Within GGA-PBEsol, YSc2Al3N6 [C2/m] (+2% biaxial strain in the (001) plane, other dimensions held) is found to have a mean nearest-neighbor separation of 2.073 Å, a min. Y–1NN distance of 2.315 Å and a longest Y–X distance (X = first-shell neighbor) of 2.319 Å. Within GGA-PBE, a sheet of Cu2WS2Se2 (+1.6% biaxial strain in its plane) is found to have a mean nearest-neighbor separation of 2.308 Å, an out-of-plane distance between the outermost atoms of 2.683 Å, a min. Se–1NN distance of 2.382 Å and a longest Se–X distance (X = first-shell neighbor) of 2.477 Å. A two-dimensional crystal of SnCdSSe was studied in GGA-PBEsol, where its mean nearest-neighbor separation equals 2.558 Å, its out-of-plane distance between the outermost atoms equals 2.713 Å, its unit-cell parameter a equals 4.158 Å, its b lattice parameter equals 4.299 Å and its ⟨d⟩ from the Cd site to its 3 NNs equals 2.526 Å. CsRb3Se6 [Cm] (-4.5% biaxial strain in the (001) plane, other dimensions held) was studied in GGA-PBEsol, where its mean nearest-neighbor separation equals 2.780 Å, its min. Rb–1NN distance equals 3.279 Å and its longest Rb–X distance (X = first-shell neighbor) equals 3.861 Å. Within GGA-PBEsol, TaAl2 [Cmmm] (on the lattice of TaZn2) is found to have a mean nearest-neighbor separation of 2.672 Å and a ⟨d⟩ from the Al site to its 12 NNs of 2.767 Å. FeNiB2 [Amm2] (+2.4% biaxial strain in the (001) plane, other dimensions held) was studied in GGA-PBE, where its mean nearest-neighbor separation equals 1.979 Å, its min. Fe–1NN distance equals 2.125 Å and its longest Fe–X distance (X = first-shell neighbor) equals 2.205 Å. Within r²SCAN, Ta5V3N8 [Fmm2] (+3.38% shear strain between [001] and [100]) is found to have a mean nearest-neighbor separation of 2.128 Å, a min. N–1NN distance of 2.111 Å and a longest N–X distance (X = first-shell neighbor) of 2.235 Å. Within GGA-PBEsol, TlYGe2N4 [I-4] (on the lattice of TlBiGe2N4) is found to have a mean nearest-neighbor separation of 2.045 Å and a ⟨d⟩ from the Y site to its 4 NNs of 2.418 Å. Within GGA-PBEsol, a sheet of In5GaTe2Se4 (+3% biaxial strain in its plane) is found to have a mean nearest-neighbor separation of 2.666 Å, an out-of-plane distance between the outermost atoms of 5.403 Å, a min. Ga–1NN distance of 2.516 Å and a longest Ga–X distance (X = first-shell neighbor) of 2.613 Å. Within GGA-PBEsol, MnPtNi [P3m1] (on the lattice of MnFeNi) is found to have a mean nearest-neighbor separation of 2.334 Å and a ⟨d⟩ from the Pt site to its 12 NNs of 2.471 Å. Within GGA-PBE, Ni4GeSi3 [Pm] (+3% biaxial strain in the (001) plane, other dimensions held) is found to have a mean nearest-neighbor separation of 2.338 Å, a min. Ni–1NN distance of 2.311 Å and a longest Ni–X distance (X = first-shell neighbor) of 2.900 Å. Ag2PbGeS4 [C2/m] (on the lattice of Na2PbGeS4) was studied in GGA-PBE, where its mean nearest-neighbor separation equals 2.724 Å and its ⟨d⟩ from the Ag site to its 6 NNs equals 2.850 Å. Within GGA-PBEsol, a two-dimensional crystal of Pb3GeSSe7 is found to have a mean nearest-neighbor separation of 2.657 Å, a unit-cell parameter a of 3.799 Å, a b lattice parameter of 13.22 Å and a ⟨d⟩ from the Pb site to its 6 NNs of 2.783 Å. Within GGA-PBE, HfWTi2O8 [P-4m2] (+3% biaxial strain in the (110) plane, other dimensions held) is found to have a mean nearest-neighbor separation of 2.004 Å, a min. Hf–1NN distance of 2.066 Å and a longest Hf–X distance (X = first-shell neighbor) of 2.152 Å. Hg4SSe3 [P3m1] (on the lattice of Cd4SSe3) was studied in r²SCAN, where its mean nearest-neighbor separation equals 2.616 Å and its ⟨d⟩ from the Hg site to its 4 NNs equals 2.632 Å. Within GGA-PBEsol, FePdCo2 [I4/mmm] (on the lattice of FePdPt2) is found to have a mean nearest-neighbor separation of 2.713 Å and a ⟨d⟩ from the Co site to its 12 NNs of 2.716 Å.